| Formula | Case | Method | Remark | Result |
|---|---|---|---|---|
| amorphous SiO2 with 4.1 OH per nm² | reaction [C6H4N3]* + MoCl5 → Cl* + [C6H4N3]MoCl4 at a full inhibitor layer of benzotriazole (bound by benzotriazole + OH* → C6H4N3* + H2O; 2.1 per nm²), 1.45 nm² cell, gas at 10 Pa | transition-state theory on optB88-vdW//r2SCAN+rVV10 | not checked against measurements; from a constrained structure, not a true saddle; one patch of a glass that a learned potential made; the slab has a lower form; with estimated vibrations | log10 of the net rate per site in s⁻¹, ignoring competing reactions (250 °C) -9.4; log10 of the net rate per site in s⁻¹, ignoring competing reactions (400 °C) -7.5; log10 of the net rate per site in s⁻¹, ignoring competing reactions (550 °C) -6.2 |
| atomic Ti adlayer on Al-terminated Al3Ti(110) | lateral cell area: 1.4 nm² | optB88-vdW//rev-vdW-DF2 | not checked against measurements; lies above a mixture of thinner and denser layers in rev-vdW-DF2 | mean formation energy per adsorbate (5.7 per nm², against Ti(s)) 0.51 eV; mean formation energy per adsorbate (8.6 per nm², against Ti(s)) 0.36 eV |